Simulation summary

Rh$_{4}$Sc$_{4}$Y$_{5}$ (space group I4/m), (101)-oriented surface, 11.8 Å thin film
functional: HSE06
DOS within ~0.2 eV of E$_{F}$: 0.560 states/eV per atom